With r2SCAN, we obtain for BaScZn10 [Pmmm] a resistivity times mean free path along worst axis of 23.9 ×10⁻¹⁶ Ω m².

With r²SCAN+rVV10, we obtain for EuSn2P2 [R-3m] a resistivity times mean free path along worst axis of 349 ×10⁻¹⁶ Ω m² and a spin polarisation of current of 68 %.

With r2SCAN, we obtain for ScMo5 [C2/m] a resistivity times mean free path along worst axis of 14.4 ×10⁻¹⁶ Ω m².

Calculations on Ca2AgSb2 [C2/m] with r²SCAN+rVV10 yield a resistivity times mean free path along worst axis of 367 ×10⁻¹⁶ Ω m².

Calculations on CePu4Co3 [P4/mbm] with r2SCAN yield a resistivity times mean free path along worst axis of 32.3 ×10⁻¹⁶ Ω m² and a spin polarisation of current of 10 %.

Calculations on Ti3Mn2Ga [P4/mmm] with r2SCAN yield a resistivity times mean free path along worst axis of 53.5 ×10⁻¹⁶ Ω m².

Calculations on RhIr4 [I4/m] with r2SCAN yield a resistivity times mean free path along worst axis of 4.36 ×10⁻¹⁶ Ω m².

Calculations on La2Ni4AuSi3 [P-4m2] with r2SCAN yield a resistivity times mean free path along worst axis of 27.0 ×10⁻¹⁶ Ω m².

With r2SCAN, we obtain for Pd2TeSe2 [P21/m] a resistivity times mean free path along worst axis of 43.2 ×10⁻¹⁶ Ω m².

With r2SCAN, we obtain for BaSrPt2Ga4 [Amm2] a resistivity times mean free path along worst axis of 23.2 ×10⁻¹⁶ Ω m².

Calculations on Zr4PdPt [Cmmm] with r2SCAN yield a resistivity times mean free path along worst axis of 17.8 ×10⁻¹⁶ Ω m².

With r2SCAN, we obtain for Y6Ru2Al [Immm] a resistivity times mean free path along worst axis of 41.1 ×10⁻¹⁶ Ω m².

Calculations on La6Sn2GeTe3 [C2/m] with r²SCAN+rVV10 yield a resistivity times mean free path along worst axis of 163 ×10⁻¹⁶ Ω m².

Calculations on HfGa2Ge [I4/mmm] with r2SCAN yield a resistivity times mean free path along worst axis of 9.82 ×10⁻¹⁶ Ω m².

With r2SCAN, we obtain for Sr2Ca2Ga3 [C2/m] a resistivity times mean free path along worst axis of 48.8 ×10⁻¹⁶ Ω m².

Calculations on BaMg3Ag2 [P6/mmm] with r2SCAN yield a resistivity times mean free path along worst axis of 27.1 ×10⁻¹⁶ Ω m².

Calculations on Ti5VZn2 [I4/mmm] with r2SCAN yield a resistivity times mean free path along worst axis of 24.1 ×10⁻¹⁶ Ω m² and a spin polarisation of current of 29 %.

With r2SCAN, we obtain for Ca2RuZn6 [P-3m1] a resistivity times mean free path along worst axis of 19.5 ×10⁻¹⁶ Ω m².

With r²SCAN+rVV10, we obtain for diyttrium carbide [P-3m1] a resistivity times mean free path along worst axis of 64.1 ×10⁻¹⁶ Ω m².

Calculations on Sc3RuAl3Si2 [P-62m] with r2SCAN yield a resistivity times mean free path along worst axis of 49.7 ×10⁻¹⁶ Ω m².

With r2SCAN, we obtain for ZrFe4Ge2 [Pnnm] a resistivity times mean free path along worst axis of 26.5 ×10⁻¹⁶ Ω m² and a spin polarisation of current of 70 %.

Calculations on LaPd2AsP [P4/nmm] with r2SCAN yield a resistivity times mean free path along worst axis of 43.5 ×10⁻¹⁶ Ω m².

With r2SCAN, we obtain for Sr2InSn [P21/m] a resistivity times mean free path along worst axis of 132 ×10⁻¹⁶ Ω m².

Calculations on Pd6Ag3Ge [P21/m] with r2SCAN yield a resistivity times mean free path along worst axis of 17.7 ×10⁻¹⁶ Ω m².